Relaxed structures from a DFT study of the gas-phase protolysis Pt(CH3)2(CO)2 + HCOOH → Pt(HCOO)(CH3)(CO)2 + CH4

They can include metastable forms and fragments. Learned potentials proposed many of the starting structures.

A free molecule (4 C, 4 H, 4 O and 1 Pt atoms, singlet), relaxed in ωB97X-D3(BJ):
13
pbc="F F F"
Pt -0.448 -0.236 0.086
C -0.026 -0.776 -1.86
H 0.952 -1.282 -1.835
H 0.082 0.163 -2.425
H -0.755 -1.422 -2.367
C -0.761 0.361 2.004
O -1.155 0.551 3.047
C -2.009 -1.229 -0.044
O -2.958 -1.844 -0.151
O 1.304 0.753 -0.075
C 1.772 1.444 0.921
H 2.742 1.927 0.677
O 1.26 1.589 2.02
